{"formula": "BGe₂V", "sg": "P3m1", "xc": "r²SCAN", "remark": "without LO-TO splitting", "highest optical phonon frequency at Γ [cm^-1]": 515}
{"formula": "Bi₂Pt₂Te₅", "sg": "P3̄m1", "xc": "DFT-LDA", "remark": "without LO-TO splitting", "highest optical phonon frequency at Γ [cm^-1]": 165}